Calculated properties

Within RPBE//r2SCAN+rVV10, the etch step *Ti + *OH + HI(g) → *Ti-I + H2O(g) (HI turning OH into H2O) on hydroxylated anatase TiO2(001) with 4.7 μ1-OH per nm² (1.28 nm^2 surface supercell) (remark: not checked against measurements; a barrierless path may exist; a better way to the gas may need less; a higher saddle may lie on the way; the saddle covers only a later part of the step; the saddle may be that of another motion) is found to have an overall activation barrier including product desorption (maximum energy increase from any state to a subsequent one) of 1.53 eV.
Within RPBE//r2SCAN+rVV10, the reaction O-H* + In(NMe2)3 → O-In(NMe2)2* + HNMe2 (first ligand exchange) on hydroxylated (010) surface of β-Ga2O3 with terminal and bridging OH densities of 5.8 and 5.8 nm⁻², respectively (periodic surface cell, 1.37 nm²) (remark: r2SCAN+rVV10 missed its lab check on barriers; a barrierless path may exist; a more strongly bound state lies off this path; the path ends above the lowest product, and the step's own rise may be far lower) is found to have an effective energy barrier including the desorption step (largest climb from any state to any later state) of 0.07 eV.